Simulation summary

a-SiO$_2$ (4.1 OH/nm²), tetrakis(dimethylamido)hafnium adsorbed on a full inhibitor layer of CF3COOH (bound by CF3COOH + OH* → C2O2F3* + H2O; 3.4 per nm²), simulation cell cross-section 1.45 nm² by HSE06-D3(BJ)//r2SCAN+rVV10 (remark: not checked against measurements; one patch of a glass that a learned potential made; the slab has a lower form) → energy of molecular adsorption, with negative values meaning bound -0.36 eV